DFT results

According to transition-state theory with Eckart tunneling on PBE0-D3(BJ)//ωB97X-D3(BJ), the gas-phase ligand exchange TaH3Cp2 + Al(CH3)3 → TaH2(CH3)Cp2 + AlH(CH3)2 (remark: not checked against measurements) has a log10 of the rate constant in cm³ molecule⁻¹ s⁻¹ (100 °C, high-pressure limit) of -31.2, a log10 of the rate constant in cm³ molecule⁻¹ s⁻¹ (200 °C, high-pressure limit) of -27.9, a log10 of the rate constant in cm³ molecule⁻¹ s⁻¹ (300 °C, high-pressure limit) of -25.7 and a log10 of the rate constant in cm³ molecule⁻¹ s⁻¹ (400 °C, high-pressure limit) of -24.2.